Computed values

With PBEsol, we obtain for the band of the skeletal bend at CH bonded to two C and Ru (mixed with the bend of CH bonded to two C and Ru; skeletal bend at Ru bonded to five C and two O; one mode per cell) at the reacting site before the step O-H* + O-Ru(EtCp)* → (O)2Ru* + EtCpH (earlier: Ru(EtCp)(dmpd) binds at O-H and loses dmpd as Hdmpd; dmpd = 2,4-dimethylpentadienyl) on a-SiO2 surface at a coverage of 4.1 OH/nm² (1.5 nm² supercell) (remark: not checked against measurements; one small patch, and a learned potential made the glass; rough, from few k-points) an infrared intensity (per cell, summed over both in-plane directions) of 0.7 km/mol.